First-principles data

Task: estimate the DFT (r2SCAN) result for Zr₂WSi₂ (P4/mbm).
Answer: volume 17 Å³ per atom

Q: What does r2SCAN+rVV10 give for Ti₂Ru₂Co₂ZnAl (P4̄m2)?
A: The volume is 13 Å³ per atom.

Q: What does DFT (PBEsol) give for Fe₅Pt₃ (I4̄m2) (at p = 3 GPa)?
A: The volume is 13 Å³ per atom.

Q: What does DFT (r2SCAN) give for Hg₂OS (I4̄2d)?
A: The volume is 22 Å³ per atom.

Task: estimate the r2SCAN+D3(BJ) result for C₂₀H₁₂Cl₂N₄O₄ (Cc).
Answer: volume 10 Å³ per atom

Q: What does optB88-vdW give for Ga₂SSe₂ (Cc)?
A: The volume is 25 Å³ per atom.

Task: estimate the PET-MAD-S 1.6 (machine-learned potential) result for Au₈Bi₂Sb (C2/m).
Answer: volume 21 Å³ per atom

Task: estimate the rev-vdW-DF2 result for LiH₃NCl (P2₁).
Answer: volume 12 Å³ per atom